Simulation summary

At the optB88-vdW//rev-vdW-DF2 level, the reaction Co(CO)3(NO)* → Co(CO)2(NO)* + CO* on Si-terminated CoSi2(111) precovered with 5.4 CH3 per nm² (1.12 nm² cell) (remark: the same calculation in rev-vdW-DF2 missed its lab check on clean surfaces' barriers; the surface itself rearranges; any barrier to entering the layer is left out) shows an Ea,app (from the gas-phase reactant) of -0.52 eV.